DFT results

monoclinic Cd2SSe (No. 8) | PBE (remark: doubtful) | static dielectric constant ε0 11.6
rocksalt NaF(001) (No. 225), film thickness 11.7 Å | PBEsol | EA 0.96 eV
triclinic Li8SnWO8 (No. 2) | PBE | crystal density 4.057 g/cm3 | mean nearest-neighbour distance 1.898 angstrom | lattice parameter a 5.705 angstrom | b lattice parameter 5.709 angstrom | c-axis length 6.695 angstrom | average bond length from W to its 4 closest atoms 1.896 angstrom
monoclinic InAlS3 (No. 8), 2D sheet, 1L nanosheet | PBE+D3(BJ) | mean nearest-neighbour distance 2.397 angstrom | thickness excluding van der Waals radii 5.914 angstrom | lattice parameter a 3.668 angstrom | b lattice parameter 6.301 angstrom
Al3Zn (Pm-3m), (111) surface, 7.0 Å film | PBE (remark: doubtful) | N(E) within ~0.2 eV of EF 0.435 states/eV per atom
MgTiO3, neutral O vacancy in a sheet, 30-atom cell | r²SCAN (remark: doubtful) | EA 3.12 eV
trigonal SnGe2 (No. 156), neutral interstitial H atom, 24-atom host supercell | r²SCAN (remark: doubtful) | N(E) within ~0.4 eV of EF 0.130 states/eV per atom
orthorhombic CoPtGe2(100) (No. 31), film thickness 7.2 Å | PBE | mean nearest-neighbour distance 2.377 angstrom | separation of the film's two opposite outermost atomic planes 5.546 angstrom | minimum interatomic distance 2.328 angstrom